Pd₃Sn (space group I4/mmm), (100)-oriented surface, slab thickness = 8.1 Å; DFT-r2SCAN; ⟨d_NN⟩: 2.739 Å; slab thickness between the outermost nuclei: 6.098 Å; closest atom–atom distance: 2.717 Å
CuHg₂BS₄ (space group I-4), (100)-oriented surface, slab thickness = 13.6 Å; DFT-r2SCAN; ⟨d_NN⟩: 2.105 Å; slab thickness between the outermost nuclei: 14.08 Å; closest atom–atom distance: 1.836 Å
MnFe₃Co (space group Imm2), (010)-oriented surface, slab thickness = 7.0 Å; DFT-PBEsol (remark: doubtful); ⟨d_NN⟩: 2.391 Å; slab thickness between the outermost nuclei: 5.411 Å; closest atom–atom distance: 2.353 Å
SrMgSn (space group Pnma), (001)-oriented surface, slab thickness = 13.1 Å; DFT-r2SCAN; ⟨d_NN⟩: 3.051 Å; slab thickness between the outermost nuclei: 12.16 Å; closest atom–atom distance: 2.825 Å
TiW₃ (space group Immm), (010)-oriented surface, slab thickness = 8.9 Å; DFT-r2SCAN; ⟨d_NN⟩: 2.674 Å; slab thickness between the outermost nuclei: 6.747 Å; closest atom–atom distance: 2.643 Å
HfZrBiSb, (11-20) film, about 10 Å thick, with Pb for the outermost Bi; DFT-PBEsol; ⟨d_NN⟩: 2.822 Å; out-of-plane distance between the outermost atoms: 8.822 Å; nearest-neighbour separation between a substitutional atom and the host film: 2.920 Å
RbLi₂F₃ (space group Immm), (100)-oriented surface, slab thickness = 3.8 Å; DFT-HSE06; ⟨d_NN⟩: 1.964 Å; slab thickness between the outermost nuclei: 2.170 Å; closest atom–atom distance: 1.785 Å
Ir4CuGa3 (space group I4/mmm), (100) surface, 6.4 Å film; DFT-r2SCAN; ⟨d_NN⟩: 2.539 Å; slab thickness between the outermost nuclei: 4.581 Å; closest atom–atom distance: 2.480 Å
MoCoNi₂Si₅ (space group I-4m2), (100)-oriented surface, slab thickness = 3.8 Å; DFT-r2SCAN; ⟨d_NN⟩: 2.278 Å; slab thickness between the outermost nuclei: 3.187 Å; closest atom–atom distance: 2.232 Å
Ac₂SiBr₂ (space group P-3m1), freestanding sheet, thickness of 3 layers; r²SCAN+D3(BJ); ⟨d_NN⟩: 3.192 Å; out-of-plane distance between the outermost atoms: 26.72 Å; average layer spacing d_avg: 9.822 Å
Ba₂Ti₃Se₈ (space group C2/m), (110)-oriented surface, slab thickness = 13.2 Å; DFT-r2SCAN; ⟨d_NN⟩: 2.574 Å; slab thickness between the outermost nuclei: 11.36 Å; closest atom–atom distance: 2.380 Å
LaRhPF (space group P4/nmm), (100) surface, 3.9 Å film; DFT-r2SCAN; ⟨d_NN⟩: 2.373 Å; slab thickness between the outermost nuclei: 2.660 Å; closest atom–atom distance: 2.252 Å
Ru2Co3, (001) film, about 13 Å thick ({110} on the underlying cubic axes), with Cu for the outermost Ru; DFT-PBEsol; ⟨d_NN⟩: 2.381 Å; out-of-plane distance between the outermost atoms: 11.06 Å; nearest-neighbour separation between a substitutional atom and the host film: 2.388 Å
palladium sulfide (space group P6₃/mmc), (11-20)-oriented surface, slab thickness = 10.8 Å; DFT-PBEsol; ⟨d_NN⟩: 2.436 Å; slab thickness between the outermost nuclei: 8.956 Å; closest atom–atom distance: 2.381 Å
In4SnTe5 (space group I4/mmm), (100) surface, 4.4 Å film; DFT-r2SCAN; ⟨d_NN⟩: 2.895 Å; slab thickness between the outermost nuclei: 3.467 Å; closest atom–atom distance: 2.771 Å
ordered In₀.₂Al₀.₈As₀.₆Sb₀.₄ (space group Imm2), (010)-oriented surface, slab thickness = 4.2 Å; DFT-HSE06; ⟨d_NN⟩: 2.490 Å; slab thickness between the outermost nuclei: 3.532 Å; closest atom–atom distance: 2.384 Å